Calculated properties

Cu<sub>2</sub>Hg<sub>0.25</sub>Mn<sub>0.75</sub>SiSe<sub>4</sub> (#31), random solid solution
functional: r²SCAN
energy of mixing: 0.9 meV per atom
symmetric Margules parameter W: 0.040 eV per shared site
net spin moment m<sub>s</sub>: 0.00 Bohr magnetons per atom
crystallographic density D<sub>x</sub>: 5.33 g/cm³
(V − V<sub>Vegard</sub>)/V<sub>Vegard</sub>: 0.0 %

Mo<sub>x</sub>Pt<sub>1−x</sub>S<sub>2</sub> (x = 0.75) (#160), random solid solution
functional: r2SCAN+rVV10
remark: The cell didn't keep the structure that is given, since its atoms lie 0.32 Å (rms) from their sites, so its values are those of a distorted form
energy of mixing: 30.7 meV per atom
symmetric Margules parameter W: 0.492 eV per shared site
net spin moment m<sub>s</sub>: 0.03 Bohr magnetons per atom
crystallographic density D<sub>x</sub>: 5.32 g/cm³
(V − V<sub>Vegard</sub>)/V<sub>Vegard</sub>: 6.5 %

Pb<sub>x</sub>Sn<sub>1−x</sub>O (x = 0.75) (#129), random solid solution
functional: r2SCAN+rVV10
energy of mixing: -10.7 meV per atom
symmetric Margules parameter W: -0.114 eV per shared site
crystallographic density D<sub>x</sub>: 8.68 g/cm³
(V − V<sub>Vegard</sub>)/V<sub>Vegard</sub>: 0.5 %

PbTe<sub>1−x</sub>Se<sub>x</sub> (x = 0.114) (#225), random solid solution
functional: r2SCAN+rVV10
energy of mixing: 5.8 meV per atom
symmetric Margules parameter W: 0.115 eV per shared site
crystallographic density D<sub>x</sub>: 8.14 g/cm³
(V − V<sub>Vegard</sub>)/V<sub>Vegard</sub>: 0.1 %

Cr<sub>x</sub>Mn<sub>1−x</sub>As (x = 0.5) (#194), random solid solution
functional: r²SCAN
energy of mixing: -0.4 meV per atom
symmetric Margules parameter W: -0.003 eV per shared site
net spin moment m<sub>s</sub>: 1.70 Bohr magnetons per atom
crystallographic density D<sub>x</sub>: 6.17 g/cm³
(V − V<sub>Vegard</sub>)/V<sub>Vegard</sub>: 1.5 %

Ni<sub>x</sub>Zn<sub>1−x</sub>WO<sub>4</sub> (x = 0.375) (#13), random solid solution
functional: r2SCAN+U
energy of mixing: 0.6 meV per atom
symmetric Margules parameter W: 0.014 eV per shared site
crystallographic density D<sub>x</sub>: 7.91 g/cm³
(V − V<sub>Vegard</sub>)/V<sub>Vegard</sub>: 0.0 %

Y<sub>x</sub>Sn<sub>1−x</sub>MgCu<sub>4</sub> (x = 0.5) (#216), random solid solution
functional: r²SCAN
energy of mixing: 20.1 meV per atom
symmetric Margules parameter W: 0.482 eV per shared site
crystallographic density D<sub>x</sub>: 7.12 g/cm³
(V − V<sub>Vegard</sub>)/V<sub>Vegard</sub>: 0.6 %

Mo<sub>x</sub>Mn<sub>1−x</sub>Te<sub>2</sub> (x = 0.65) (#194), random solid solution
functional: r2SCAN+rVV10
energy of mixing: 72.1 meV per atom
symmetric Margules parameter W: 0.950 eV per shared site
crystallographic density D<sub>x</sub>: 7.14 g/cm³
(V − V<sub>Vegard</sub>)/V<sub>Vegard</sub>: -1.2 %

Nb0.233Ta0.767C (Fm-3m), random alloy
functional: r²SCAN
energy of mixing: -3.2 meV per atom
symmetric Margules parameter W: -0.036 eV per shared site
crystallographic density D<sub>x</sub>: 12.85 g/cm³
(V − V<sub>Vegard</sub>)/V<sub>Vegard</sub>: 0.0 %

Ti<sub>2</sub>In<sub>0.25</sub>Ga<sub>0.75</sub>N (#194), random solid solution
functional: r²SCAN
energy of mixing: 8.1 meV per atom
symmetric Margules parameter W: 0.172 eV per shared site
crystallographic density D<sub>x</sub>: 5.98 g/cm³
(V − V<sub>Vegard</sub>)/V<sub>Vegard</sub>: 0.0 %

ZnSnAs1.25P0.75 (I-42d), random alloy
functional: r2SCAN+rVV10
energy of mixing: 3.6 meV per atom
symmetric Margules parameter W: 0.031 eV per shared site
crystallographic density D<sub>x</sub>: 5.22 g/cm³
(V − V<sub>Vegard</sub>)/V<sub>Vegard</sub>: -0.1 %

Ti<sub>x</sub>Hf<sub>1−x</sub>Si (x = 0.25) (#62), random solid solution
functional: r²SCAN
energy of mixing: 15.6 meV per atom
symmetric Margules parameter W: 0.167 eV per shared site
crystallographic density D<sub>x</sub>: 8.79 g/cm³
(V − V<sub>Vegard</sub>)/V<sub>Vegard</sub>: 0.5 %